DFT results

r2SCAN+rVV10 run on Tl2BeBr4 in P21/m finished: effective mass of electrons = 0.48 mₑ
r2SCAN+rVV10 run on Cs2BiSb2 in #69 finished: effective mass of electrons = 2.00 mₑ
r2SCAN meta-GGA run on Li2CaH4 in #141 finished: effective mass of electrons = 0.49 mₑ
r2SCAN+rVV10 run on CdAl2Te3Se in #1 finished: effective mass of electrons = 0.24 mₑ
r2SCAN meta-GGA run on BiPtScO6 in #102 finished: effective mass of electrons = 0.51 mₑ
r2SCAN+rVV10 run on C18H14O2S2 in #2 finished: effective mass of electrons = 1.50 mₑ
r2SCAN+rVV10 run on TcICl3 in #9 finished: effective mass of electrons = 8.60 mₑ
r2SCAN+rVV10 run on Rb3Ac2BiSe6 in #12 finished: effective mass of electrons = 0.94 mₑ